First-principles data

With DFT (r2SCAN), we obtain for GaN:Ti (P63mc, [Ti] = 1.2×10²¹ cm⁻³, 2.78% of Ga sites) (neutral-dopant supercell, cell held at the pristine r2SCAN lattice, mirror-only site symmetry, spin-orbit coupling omitted) (remark: not checked against measurements; another form is close in energy, and other methods may prefer it; dopant states pin the Fermi level, so the carrier count is an estimate) a Ē(third-lowest majority-spin Ti d level, CB) − E_VBM of 4.37 eV, a bottom of the third-lowest majority-spin Ti d level in the conduction band (above the valence band edge) of 3.86 eV, a top of the third-lowest majority-spin Ti d level in the conduction band (above the valence band edge) of 4.82 eV, an occupancy of the third-lowest spin-majority Ti-derived d level within the CB of 0.0 % and a share on Ti of the third-lowest majority-spin Ti d level in the conduction band of 51 %.